{"compound": "beta-Si3N4", "system": "complex formed by boron incorporated on the silicon sublattice and a vacancy on the nitrogen sublattice (B_Si–V_N), charge -1, spin 1/2, on the N site with 3 Si at a mean 1.73 Å, about Cs symmetry, nucleus: N with 3 Si at 1.71 to 1.78 Å, 1.78 Å from the atom with the most spin", "method": "DD-PBE0 on HSE06 geometries", "remark": "this charge is never the stable one", "¹⁴N isotropic hyperfine coupling constant [MHz]": 17.1, "¹⁴N dipolar HFCC A_dip (A∥ = A_iso + 2A_dip) [MHz]": 1.04, "CQ(¹⁴N) [MHz]": -2.33, "integrated spin magnetization in the atom's Voronoi volume [electrons]": 0.024}